Calculated properties

| Compound | Space group | System | Functional | Remark | Result | experiment |
|---|---|---|---|---|---|---|
| Sc2MgZr | R3m | - | DFT (r2SCAN) | - | magnitude of the Zr quadrupole coupling constant 24.4 MHz; highest pure quadrupole resonance frequency of zirconium 7.32 MHz | - |
| SrGeTeO6 | No. 149 | oxygen interstitial (O_i), in the growth that favours it most | r2SCAN with HSE06 band edges | - | charge-state +3 formation energy (E_F at the VB maximum) -0.51 eV; charge-state +1 formation energy (E_F at the VB maximum) 0.99 eV | - |
| Li | No. 229 | - | vdW-DF2 | - | compressional wave velocity v_p 5.87 km s⁻¹; transverse sound velocity v_t 2.70 km s⁻¹; Debye temperature 290 K | longitudinal speed of sound = 5.868 km/s (cubic, 0 K), transverse speed of sound = 2820 m/s, or 2.82 km/s (β (bcc, A2)), Debye temperature = 344 K (low-temperature value) |
| Hf2Ir | No. 140 | Ir-193 Moessbauer spectrometry | DFT (r2SCAN) | - | Ir quadrupole splitting -1.90 mm/s; electric field gradient V_zz at Ir -12.3 ×10²¹ V/m²; iridium electric field gradient (EFG) asymmetry parameter 0.00 | - |
| Cu2HgSiTe3S | No. 8 | cobalt atom occupying a copper lattice site (CoCu) | hybrid DFT (HSE06) | - | transition level ε(+/0) measured from the VBM 0.40 eV; transition level ε(+/0) measured down from the CBM 0.38 eV | - |
| ScP3O9 | No. 9 | - | DFT (r2SCAN) | - | 1D u_rms(Sc) at 298 K 0.079 angstrom; 1D u_rms(P) at 298 K 0.079 angstrom; 1D u_rms(O) at 298 K 0.113 angstrom | - |
| glassy O66.67Te33.33 | - | carbon at an interstitial site (C_i), mean over sites | hybrid DFT (HSE06) | this method missed its lab check; a learned potential made the glass; only 3 of 6 sites gave a value; often inside a band | unrelaxed charge transition level from E_VBM, +3 → +4 in the +3 geometry -0.22 eV; vertical trap depth below the conduction band edge for q = +3 → +4 4.13 eV | - |
| RuIrO4 | No. 109 | - | DFT (r2SCAN) | - | ruthenium electric field gradient (EFG) asymmetry parameter 0.61; electric field gradient V_zz at Ir -19.3 ×10²¹ V/m²; iridium electric field gradient (EFG) asymmetry parameter 0.67 | - |
| NiRhIrPt | No. 99 | - | DFT (r2SCAN) | - | Néel temperature 129 K; mean-field ordering temperature 157 K; θ_CW 9.7 K; magnon bandwidth 202 meV | - |
| Cu2Al2Te3Se | No. 5 | neutral vacancy on the aluminum sublattice (VAl), Al-rich | r2SCAN+rVV10 | ends as Cu on Al's site beside a vacancy of Cu | energy of formation 2.01 eV | - |
| Lu(CH3ON)2(HCO2)3 | No. 5 | - | DFT (r2SCAN) | - | 1D u_rms(N) at 298 K 0.167 angstrom; 1D u_rms(H) at 298 K 0.243 angstrom; 1D u_rms(Lu) at 298 K 0.091 angstrom; 1D u_rms(C) at 298 K 0.134 angstrom; 1D u_rms(O) at 298 K 0.138 angstrom | - |
| VNi12Ga3 | No. 123 | - | r2SCAN + SOC | - | MAE density 0.18 MJ/m³; anisotropy energy E_ani 0.040 meV per magnetic atom | - |